Simulation summary

Compound	Space group	Functional	Lattice vibrational free energy at 50 K [meV per atom]	Lattice vibrational free energy at 100 K [meV per atom]	Lattice vibrational free energy at 200 K [meV per atom]	Lattice vibrational free energy at 298 K [meV per atom]	Lattice vibrational free energy at 600 K [meV per atom]	Lattice vibrational free energy at 1000 K [meV per atom]
Rb₄MnBr₆	R-3c, No. 167	r²SCAN+U+rVV10	14	5	-28	-74	-258	-562